compound; case; functional; remark; EB(O 1s) (adsorbate-free surface E_vac = 0, calibrated to one experimental line) [eV]; XPS chemical shift of O 1s from the substrate component [eV]
F/a-HfO2 at 6.7 F atoms nm⁻²; "surface O atom (bonded to H and 3 Hf; 3.3 Å below the adsorbate-free surface's top heavy atom) beside reacted HCl (split into Cl (on Hf) and H (on O)), coverage 0.84 per nm²"; HSE06 ΔSCF on r2SCAN+rVV10 geometries; "its lab check passed, but had no case like this; one small patch, and a learned potential made the glass; the surface is metastable, as it has a lower form; other products may be lower"; 538.02; 2.39